First-principles data

Formula	Symmetry	System	Method	Remark	Result	observed
Pb6S5Se	Pmmm	P substituting for S (site 3 of 3), 1 in 10	HSE06	doubtful: it includes the strain energy of another functional's geometry	energy of substitution 2.07 eV	-
orthorhombic ZnRh2B	Cmcm	-	HISS	-	electronic DOS in a window of about ±0.2 eV centered on the Fermi energy 0.249 states/eV per atom	-
trigonal arsenic triselenide	P-3m1	nanosheet, 2-layer slab	HSE06+D3	-	computed band gap Eg 1.06 eV	bulk As2Se3 (amorphous): optical gap 1.76 eV (298 K, Tauc gap)
monoclinic Al2Ga3P4As	Cm	-	B3LYP	-	computed band gap Eg 2.43 eV	-